Simulation summary

HSE06 (partly with r²SCAN force constants) + T-matrix and Boltzmann transport gives a cobalt atom occupying a silicon lattice site (CoSi) in zincblende Ge0.5Si0.5 (ordered host, 1×10²⁰ defects per cm³ in charge state 0, spin 2S = 1) (remark: the same calculation in r2SCAN missed its lab check; leaves out scattering by the defect's spin or reorientation; rough, as its electronic state depends on the k-points; the real, disordered material conducts heat much less well) a ⟨τph-def⁻¹⟩ at 0.5 THz of 0.18 ns⁻¹, a ⟨τph-def⁻¹⟩ at 1 THz of 4.4 ns⁻¹, a ⟨τph-def⁻¹⟩ at 1.5 THz of 70 ns⁻¹, a ⟨τph-def⁻¹⟩ at 2 THz of 230 ns⁻¹, a ⟨τph-def⁻¹⟩ at 3 THz of 110 ns⁻¹ and a ⟨τph-def⁻¹⟩ at 4 THz of 86 ns⁻¹.
r²SCAN + T-matrix and Boltzmann transport predicts that interstitial zinc (Zn_i) in α-Ga2O3 (q = +2, defect density 1×10²⁰ cm⁻³, without phonon-carrier scattering) (remark: this method missed its lab check on dopants that give free carriers; the defect's scattering is probably a little low) has a ⟨τph-def⁻¹⟩ at 1.5 THz of 4.6 ns⁻¹, a ⟨τph-def⁻¹⟩ at 2 THz of 16 ns⁻¹, a ⟨τph-def⁻¹⟩ at 3 THz of 180 ns⁻¹, a ⟨τph-def⁻¹⟩ at 4 THz of 140 ns⁻¹, a ⟨τph-def⁻¹⟩ at 6 THz of 120 ns⁻¹ and a ⟨τph-def⁻¹⟩ at 8 THz of 180 ns⁻¹.